Rb2KCoH6 (space group Fm-3m) by PBEsol => Poisson's ratio (Hill average) 0.233, longitudinal speed of sound in a polycrystal 3.931 km/s, transverse speed of sound in a polycrystal 2.320 km/s, elastic Debye temperature 315.6 K
CrPdPt3 intermetallic (space group Cm, monoclinic) by r²SCAN => Poisson's ratio (Hill average) 0.359, longitudinal speed of sound in a polycrystal 4.305 km/s, transverse speed of sound in a polycrystal 2.018 km/s, elastic Debye temperature 274.5 K
Y2NiZn intermetallic (space group Fm-3m, cubic) by PBEsol => Poisson's ratio (Hill average) 0.300
yttrium lead carbide (Y3PbC) (space group Pm-3m, cubic) by r²SCAN => Poisson's ratio (Hill average) 0.194, longitudinal speed of sound in a polycrystal 4.973 km/s, transverse speed of sound in a polycrystal 3.065 km/s, elastic Debye temperature 350.8 K
IrRhZnIn intermetallic (space group P-43m, cubic) by MACE-MPA-0 (machine-learned potential) => Poisson's ratio (Hill average) 0.332, longitudinal speed of sound in a polycrystal 4.413 km/s, transverse speed of sound in a polycrystal 2.213 km/s, elastic Debye temperature 296.5 K
manganese chromium iron silicide (Mn3Cr3Fe5Si5) (space group R3m, rhombohedral) by r²SCAN (remark: doubtful) => Poisson's ratio (Hill average) 0.218, longitudinal speed of sound in a polycrystal 6.575 km/s, transverse speed of sound in a polycrystal 3.946 km/s, elastic Debye temperature 577.3 K
titanium palladium antimonide (Ti6PdSb) (space group Pm-3, cubic) by HSE06 => Poisson's ratio (Hill average) 0.288, longitudinal speed of sound in a polycrystal 6.002 km/s, transverse speed of sound in a polycrystal 3.275 km/s, elastic Debye temperature 425.8 K
MgCu4Bi (space group F-43m) by PBEsol => Poisson's ratio (Hill average) 0.343
CuAgMnSiS4 (space group I-4) by PBEsol => Poisson's ratio (Hill average) 0.371, longitudinal speed of sound in a polycrystal 5.124 km/s, transverse speed of sound in a polycrystal 2.322 km/s, elastic Debye temperature 291.7 K
Ti3MoCu2 intermetallic (space group P4/mmm, tetragonal) by PBEsol => Poisson's ratio (Hill average) 0.369, longitudinal speed of sound in a polycrystal 5.476 km/s, transverse speed of sound in a polycrystal 2.497 km/s, elastic Debye temperature 344.0 K
Fr2NaAlCl6 (space group Fm-3m) by PBEsol => Poisson's ratio (Hill average) 0.261, longitudinal speed of sound in a polycrystal 3.049 km/s, transverse speed of sound in a polycrystal 1.735 km/s, elastic Debye temperature 190.7 K
RhAg7 intermetallic (space group Fm-3m, cubic) by SOGGA => Poisson's ratio (Hill average) 0.372
La2Fe4AsPN2 (space group Amm2) by PBEsol (remark: doubtful: it relaxed to a cell whose proportions differ from the given one's by over 8%) => Poisson's ratio (Hill average) 0.264, longitudinal speed of sound in a polycrystal 6.112 km/s, transverse speed of sound in a polycrystal 3.462 km/s, elastic Debye temperature 481.1 K
NbMnCdZnO6 (space group P1, triclinic) by PBEsol => Poisson's ratio (Hill average) 0.305, longitudinal speed of sound in a polycrystal 5.955 km/s, transverse speed of sound in a polycrystal 3.154 km/s, elastic Debye temperature 469.3 K
A15 PdV3 (space group Pm-3n, cubic) by PBEsol => Poisson's ratio (Hill average) 0.326, longitudinal speed of sound in a polycrystal 6.400 km/s, transverse speed of sound in a polycrystal 3.254 km/s, elastic Debye temperature 457.2 K
Sc5CuSe8 (space group F-43m) by PET-MAD-S 1.6 (machine-learned potential) => Poisson's ratio (Hill average) 0.345, longitudinal speed of sound in a polycrystal 4.543 km/s, transverse speed of sound in a polycrystal 2.211 km/s, elastic Debye temperature 254.9 K